Computed values

When a neutral cobalt-on-germanium antisite defect in tetragonal LaCoIrGe2 [I-4m2, tetragonal] (25-atom cell) is calculated with GGA-PBEsol, the average DOS within approximately ±0.4 eV of the Fermi level is 0.690 states/eV per atom, the spin polarization near the Fermi level is -2.90 %, the cell spin magnetic moment is 0.297 Bohr magnetons and the highest spin magnetic moment among all atomic sites is 0.271 Bohr magnetons. We ran LDA on a neutral zinc-on-nickel antisite defect (4-fold site) in tetragonal Y2Ni3ZnGa4 [P-4m2, tetragonal] (30-atom cell) and found that its average DOS within approximately ±0.4 eV of the Fermi level is 0.579 states/eV per atom. We ran r²SCAN+D3(BJ) on tantalum at the tin position (site 4 of 4) in trigonal ordered SnS1.5Se0.25Te0.25 [P3m1, trigonal] (1 in 16) and found that its average DOS within approximately ±0.4 eV of the Fermi level is 0.166 states/eV per atom. When tetragonal Ta2WSi2 [P4/mbm, tetragonal] is calculated with HSE, the average DOS within approximately ±0.4 eV of the Fermi level is 0.425 states/eV per atom. When cadmium at the gold position (next to 6 Ag and 6 Au) in trigonal Au7Ag2 [P-31m, trigonal] (1 in 21) is calculated with HSE (remark: doubtful), the average DOS within approximately ±0.4 eV of the Fermi level is 0.255 states/eV per atom. We ran GGA-PBEsol on a neutral silver vacancy in tetragonal Pd6NiAg [P4/mmm, tetragonal] (32-atom cell) and found that its average DOS within approximately ±0.4 eV of the Fermi level is 1.387 states/eV per atom, its spin polarization near the Fermi level is -28.56 %, its cell spin magnetic moment is 6.956 Bohr magnetons and its highest spin magnetic moment among all atomic sites is 0.879 Bohr magnetons. When a neutral barium-on-strontium antisite defect in hexagonal Ba3Sr2Al5Sn [P-6m2, hexagonal] (33-atom cell) is calculated with GGA-PBEsol, the average DOS within approximately ±0.4 eV of the Fermi level is 0.505 states/eV per atom. When gallium at the germanium position in tetragonal ZrCuGe [I4/mmm, tetragonal] (25% Ga) is calculated with LDA, the average DOS within approximately ±0.4 eV of the Fermi level is 0.461 states/eV per atom. We ran rev-vdW-DF2 on TiCr2 [Fd-3m] and found that its average DOS within approximately ±0.4 eV of the Fermi level is 0.709 states/eV per atom. When monoclinic La2YAg [C2/m, monoclinic] is calculated with GAM, the average DOS within approximately ±0.4 eV of the Fermi level is 1.537 states/eV per atom. We ran HSE on a neutral vanadium vacancy (site 3 of 7) in orthorhombic V13Pd3 [Amm2, orthorhombic] (32-atom cell) and found that its average DOS within approximately ±0.4 eV of the Fermi level is 0.793 states/eV per atom. When Ni3In [P63/mmc] is calculated with r²SCAN, the average DOS within approximately ±0.4 eV of the Fermi level is 0.854 states/eV per atom, the spin polarization near the Fermi level is -40.38 % and the highest spin magnetic moment among all atomic sites is 0.267 Bohr magnetons. We ran GGA-PBEsol on In substituting for Si in Mn2Ni3Si [P63/mmc] (1 in 6) and found that its average DOS within approximately ±0.4 eV of the Fermi level is 0.702 states/eV per atom, its spin polarization near the Fermi level is -23.30 %, its cell spin magnetic moment is 47.84 Bohr magnetons and its highest spin magnetic moment among all atomic sites is 3.513 Bohr magnetons. We ran GGA-PBEsol on hexagonal Ti2NAs [P63/mmc, hexagonal] and found that its average DOS within approximately ±0.4 eV of the Fermi level is 0.393 states/eV per atom. When Nb5Si3 [Fmmm] is calculated with v2-sregTM, the average DOS within approximately ±0.4 eV of the Fermi level is 0.420 states/eV per atom. We ran SG4 on a neutral interstitial hydrogen atom in monoclinic YZr5N6 [C2/m, monoclinic] (36-atom cell) and found that its average DOS within approximately ±0.4 eV of the Fermi level is 0.301 states/eV per atom.